Formula  Symmetry  System  observed  Theory  Remark  Result
Sc5Rh2In4  Pbam  axes c < a < b  -  DFT (r2SCAN)  -  lattice constant a 7.672 Å; lattice parameter b 17.568 Å; lattice constant c 3.341 Å
wurtzite GaN with substitutional Be (2.08% of cations) and substitutional O (2.08% of anions)  -  stress-free, one quasi-random Ga47BeN47O cell  -  r2SCAN+rVV10  not checked against measurements  a 3.172 Å; c 5.161 Å
WSi2  I4/mmm  C11b structure, under a constant hydrostatic pressure of 8 GPa  WSi2 (tetragonal, I4/mmm) at ambient pressure: a = 3.212, c = 7.88 Å  DFT (PBEsol)  -  lattice constant a 3.167 Å; lattice constant c 7.745 Å
rutile TiO2 with 1 Er for Ti and 1 interstitial H in 8 formula units  -  lowest arrangement found, stress-free, space group P1, the ideal rutile cell's axes a ≤ b  -  r2SCAN+rVV10  not checked against measurements  lattice constant a 4.619 Å; lattice parameter b 4.739 Å; lattice constant c 3.021 Å; cell volume per formula unit 33.03 Å³; maximum angular distortion of the unit cell from 90° 2.7 degrees
NaCl-type AlN with 25% Mg and 25% Zr substitution on the cation sublattice  -  stress-free, one quasi-random Al24Mg12Zr12N48 cell  -  DFT (PBEsol)  not checked against measurements  a 4.291 Å
anatase polymorph of TiO$_2$ with 1 B and 1 Ta incorporated substitutionally at Ti sites for every 8 formula units  -  lowest arrangement found, stress-free, space group P1, the ideal anatase cell's axes a ≤ b  -  r2SCAN+rVV10  not checked against measurements  lattice constant a 3.788 Å; lattice parameter b 3.797 Å; lattice constant c 9.489 Å; cell volume per formula unit 34.10 Å³; maximum angular distortion of the unit cell from 90° 1.5 degrees
perovskite BaZrO3 with 4 Ca for Ba in 8 formula units  -  one quasi-random cell, stress-free, space group Pm, pseudocubic axes a ≤ b ≤ c  -  DFT (PBEsol)  not checked against measurements  lattice constant a 4.093 Å; lattice parameter b 4.095 Å; lattice constant c 4.102 Å; cell volume per formula unit 68.74 Å³
wurtzite GaN with Gd on 16.7% of the cation sites  -  (0001) film at -3% biaxial strain, one quasi-random Ga40Gd8N48 cell  -  DFT (r2SCAN)  not checked against measurements  a 3.199 Å; c 5.401 Å
Zr-doped o-HfO$_2$ (Pca2₁) at 75% of the cation sites, with the dopants layered in successive adjacent cation planes perpendicular to a  -  stress-free, Zr24Hf8O64 cell  -  hybrid DFT (HSE06)  -  a 5.262 Å; lattice constant b 5.051 Å; c 5.078 Å
wurtzite Al0.67Sc0.33N with Ga on 16.7% of the cation sites  -  (0001) film at +2% biaxial strain, one quasi-random Al24Sc16Ga8N48 cell  -  r2SCAN+rVV10  not checked against measurements  a 3.335 Å; c 4.918 Å
CsCl-type rhodium aluminide  -  -  a = 2.981 Å (B2)  RPBE  -  lattice constant a 3.0201 Å
rock salt Al0.75Sc0.25N with Zn on 2.08% of the cation sites and O on 2.08% of the anion sites  -  stress-free, one quasi-random Al35Sc12ZnN47O cell  -  DFT-LDA  not checked against measurements  a 4.141 Å
Zn+Zr co-substituted GaN in the zinc blende structure (cation site fractions: Zn 16.7%, Zr 16.7%)  -  stress-free, one quasi-random Ga32Zn8Zr8N48 cell  -  r2SCAN+rVV10  not checked against measurements  a 4.586 Å
LaPd$_2$Ga intermetallic  Pnma, #62  axes c < b < a  -  DFT (r2SCAN)  -  lattice constant a 7.699 Å; lattice parameter b 7.028 Å; lattice constant c 5.874 Å
layered hexagonal (held flat) Al0.67Sc0.33N with La on 16.7% of the cation sites  -  clamped to the wurtzite phase's (0001) plane at +1% biaxial strain, one quasi-random Al24Sc16La8N48 cell  -  DFT-LDA  not checked against measurements  a 3.426 Å; c 4.646 Å
anatase polymorph of TiO$_2$  -  (001) film at +2% biaxial strain, space group I41/amd, the ideal anatase cell's axes a ≤ b  -  DFT (PBEsol)  not checked against measurements  lattice constant a 3.845 Å; lattice parameter b 3.845 Å; lattice constant c 9.288 Å; cell volume per formula unit 34.33 Å³
ZrNi$_2$Al$_5$ intermetallic  I4/mmm, #139  -  a = 4.01 Å (tetragonal)  DFT (PBEsol)  -  lattice constant a 3.9874 Å; lattice constant c 14.4581 Å
wurtzite AlN with In on 16.7% of the cation sites, with the dopants filling whole columns along c  -  stress-free, Al40In8N48 cell  -  DFT-LDA  not checked against measurements  a 3.154 Å; c 5.063 Å
layered hexagonal (held flat) GaN with Sr on 8.33% of the cation sites and Zr on 8.33% of the cation sites  -  stress-free, one quasi-random Ga40Sr4Zr4N48 cell  -  r2SCAN+rVV10  not checked against measurements  a 3.418 Å; c 4.755 Å
polar Pca21 HfO$_2$ containing 6.25 Sr atoms per 100 cation sites and 3.12 compensating vacancies per 100 O sites (dopants successively filling adjacent cation sheets normal to [001])  -  stress-free, Hf30Sr2O62 cell  -  DFT (PBEsol)  not checked against measurements  a 5.237 Å; lattice constant b 5.038 Å; c 5.093 Å
zinc blende Al0.67Sc0.33N with Ge on 6.25% of the cation sites and compensating vacancies on 2.08% of the cation sites  -  stress-free, one quasi-random Al28Sc16Ge3N48 cell  -  DFT (PBEsol)  not checked against measurements  a 4.544 Å
wurtzite-structure GaN with 33.3% of its cation sites occupied by Lu  -  (0001) film at -1% biaxial strain, one quasi-random Ga32Lu16N48 cell  -  r2SCAN+rVV10  not checked against measurements  a 3.324 Å; c 5.318 Å
layered hexagonal phase of Zn$_{0.67}$Mg$_{0.33}$O with gallium on 12.5% of the cation sites and a compensating cation-vacancy concentration of 6.25% of those sites, constrained to stay flat  -  stress-free, one quasi-random Zn23Mg16Ga6O48 cell  -  r2SCAN+rVV10  not checked against measurements  a 3.431 Å; c 4.301 Å
zinc blende Ga0.75Sc0.25N with Gd on 8.33% of the cation sites  -  stress-free, one quasi-random Ga32Sc12Gd4N48 cell  -  DFT (r2SCAN)  not checked against measurements  a 4.661 Å